Simulation summary

1. ScPt (Cmcm): r2SCAN meta-GGA Sc 3d orbital occupancy per atom 1.8, scandium 3d band centre (filled states only, Fermi level at zero) -2.61 eV, Pt 5d orbital occupancy per atom 9.1, platinum 5d band centre (filled states only, Fermi level at zero) -3.61 eV
2. Ni3IrB2 (C2/m): r2SCAN meta-GGA width of the photon-energy range with hyperbolic dispersion 0.00 eV, average interband ε₂ between 800 and 2500 nm 39
3. ScIrPtGa (Pmmm): r2SCAN meta-GGA absorption cross section per unit volume of a small sphere in water from 400 to 700 nm 14 μm²/μm³, absorption cross section per unit volume of a small sphere in water from 700 to 1350 nm 5.5 μm²/μm³
4. Ta5Nb2Pt (C2/m): r2SCAN meta-GGA calculated energy gap including spin-orbit interaction 0.00 eV